Within GGA-PBEsol, MoPd4 (I4/m) is found to have a computed band gap of 0.00 eV. Within DD-r2SCANH, monoclinic CuScO2 (C2/m) is found to have a computed band gap of 3.99 eV. When CuScO2 (phase not stated) is measured, the optical gap is 3.3 eV. Within HSE06, orthorhombic GaMoB4 (Immm) is found to have a computed band gap of 0.00 eV. Within r2SCAN+SOC, tetragonal ScY2MgC (P4/mmm) is found to have a computed band gap of 0.00 eV. Within GGA-PBEsol, tetragonal Ti2Zr2GeSi (P4mm) (biaxial ε∥ = +2%, (001) plane) is found to have a computed band gap of 0.00 eV. Ta2Mn3Si (R-3m) was studied in HSE06, where its computed band gap equals 0.00 eV. Within GGA-PBEsol, tetragonal CuAlTi2 (P4/mmm) is found to have a computed band gap of 0.00 eV. FeCoSi4 (I422) was studied in HSE06, where its computed band gap equals 0.00 eV. cubic GaLi3 (Fm-3m) (biaxial ε∥ = -1.2%, (110) plane) was studied in GGA-PBEsol, where its computed band gap equals 0.00 eV. Within HSE06, orthorhombic La3As2Se (Immm) is found to have a computed band gap of 0.00 eV. Within HSE06, WC-type zirconium monotelluride ([11-20] axis strained uniaxially by +1.5%) is found to have a computed band gap of 0.00 eV. orthorhombic CrSi2 (chromium disilicide) (Fddd) (biaxial ε∥ = +3%, (001) plane) was studied in revM06, where its computed band gap equals 2.18 eV. When unstrained CrSi2 (C40, P6222) is measured, the band gap is 0.35 eV (thermal gap, resistivity and Hall effect).